According to r²SCANh, La$_3$Al$_4$GaSnO$_{14}$ (C2) (remark: doubtful: it includes the strain energy of another functional's geometry) has an energy of mixing from La3Ga5SnO14 and La3Al5SnO14 in the P321 structure of -1.033 meV/atom.